Simulation summary

Ag6Zn [R-3m]
functional: r2SCAN meta-GGA
remark: elastically unstable
theoretical density: 10 g/cm^3

Yb₂TeO₆ [P321]
functional: r2SCAN meta-GGA
theoretical density: 7.95 g/cm^3

YCo₂In [Pmma]
functional: r2SCAN meta-GGA
theoretical density: 7.35 g/cm^3

ordered Hf₀.₇₅Ti₀.₂₅N [Pm-3m]
functional: r2SCAN meta-GGA
theoretical density: 11.9 g/cm^3

Ba₂SrCo₂O₆ [R-3m]
functional: r2SCAN+U
theoretical density: 4.84 g/cm^3

Ba₂Pt₄Sn₃Ge [P-4m2]
functional: r2SCAN meta-GGA
theoretical density: 10.5 g/cm^3

Ba₄NiTa₁₀O₃₀ [C2]
functional: r2SCAN+U
theoretical density: 7.95 g/cm^3

Ba₂PdAg₃Sn₄ [P-4m2]
functional: r2SCAN meta-GGA
theoretical density: 7.44 g/cm^3

C6H6O6U [Pnnm]
functional: r2SCAN+rVV10
theoretical density: 3.23 g/cm^3

Ba₂Pt₃AuSn₄ [P-4m2]
functional: r2SCAN meta-GGA
theoretical density: 10.3 g/cm^3

ZrTaRu₂ [P4/mmm]
functional: r2SCAN meta-GGA
theoretical density: 11.9 g/cm^3

La₂Pt₃AlGe₄ [P-4m2]
functional: r2SCAN meta-GGA
theoretical density: 10 g/cm^3

PuRu₂Si₂ [I4/mmm]
functional: r2SCAN meta-GGA
theoretical density: 9.89 g/cm^3

Cr₂VTe₆ [C2/m]
functional: r2SCAN+rVV10
theoretical density: 6.53 g/cm^3

V₁₂MoAl₃ [Pmmm]
functional: r2SCAN meta-GGA
theoretical density: 5.96 g/cm^3

BaSr6Ca5 [Immm]
functional: r2SCAN meta-GGA
theoretical density: 2.32 g/cm^3